Computed values

GaAlN2 [Pna21], (010) surface, 9.4 Å film / HSE06 / E_vac − E_VBM 6.57 eV
L12 Fe3Ga [Pm-3m], Ru substituting for Ga, 1 in 8 / AM05 (remark: doubtful: it includes the strain energy of another functional's geometry) / ΔE_sub 2.03 eV
Mg₂RhAl₃ [P6₃/mmc], (101̄0) slab, film 13.6 angstroms in thickness / r2SCAN+SOC / computed bandgap 0.00 eV
Ti₂ZnSn [P4/mmm], neutral vacancy on the zinc sublattice (V_{Zn}), supercell of 32 atoms / optPBE-vdW / DOS near E_F (about ±0.4 eV) 0.878 states/eV per atom
In₈P₃As₂Sb₃ [Cm], substitutional sulfur impurity at the phosphorus site (S_{P}) (site 1 of 3), 1 out of 9 / HSE06 (remark: doubtful) / ΔE_sub -0.06 eV
FeCoPt4Ni4 [P4mm], (110) surface, 7.5 Å film / r2SCAN / average nearest-neighbor distance ⟨d_NN⟩ 2.516 Å / distance between the top and bottom atomic planes of the slab 5.886 Å / minimum distance between any two atoms 2.339 Å
Sr5Au4Ge [P4/mmm], Ba substituting for Sr (site 3 of 3), 1 in 20 / r2SCAN / DOS near E_F (about ±0.4 eV) 0.551 states/eV per atom
Ta₂NbGa₂ [P4/mbm], (100) slab, film 3.4 angstroms in thickness / BEEF-vdW / vacuum work function 4.59 eV
ordered Ge₀.₃₇₅Si₀.₆₂₅ [P4̄m2], neutral interstitial hydrogen atom (Hᵢ), Ge-rich environment, 32 atoms per supercell / rev-vdW-DF2 (remark: doubtful: it includes the strain energy of another functional's geometry) / defect formation energy 1.50 eV
Sb₂SeTe₂ [P2₁/m], ultrathin sheet, 3 ML / rVV10 / cleavage energy E_cl 0.41 J m⁻²
Ni2AgSi, (110) film, about 8 Å thick (on the ordered crystal's own axes), with Zn for the outermost Ag / HSE06 / DOS near E_F (about ±0.2 eV) 0.365 states/eV per atom
Ca2CrTaO6 [C2/m], neutral Ca vacancy, 40-atom cell / r2SCAN+rVV10 (remark: not the ground state) / net spin magnetisation per cell 10 Bohr magnetons / largest local spin magnetic moment μ_spin 2.221 Bohr magnetons
MnCr₂SnO₆ [R3] / GAM / largest local spin magnetic moment μ_spin 4.501 Bohr magnetons
ZrNi₂Al₅ [I4/mmm], (100) slab, film 10.0 angstroms in thickness / HSE06 (remark: doubtful: it includes the strain energy of another functional's geometry) / surface energy per unit area 1.91 J m⁻²
Mg₃Ga [R3̄m], (0001) slab, film 9.9 angstroms in thickness / PBEsol (remark: doubtful: the k-mesh, or the interpolation on it, may be too coarse) / DOS near E_F (about ±0.2 eV) 0.483 states/eV per atom
Zr₃IrGa₅ [P31m], neutral iridium-on-zirconium antisite defect (Ir_{Zr}), 27-atom supercell, elemental reference states / PBEsol / defect formation energy 2.36 eV